Calculated properties

At the GFN1-xTB (tight binding) level, Ti<sub>2</sub>CaO<sub>4</sub> [Cmcm] (+1.6% strain along [010], no Poisson relaxation) shows a calculated E<sub>g</sub> of 0.00 eV.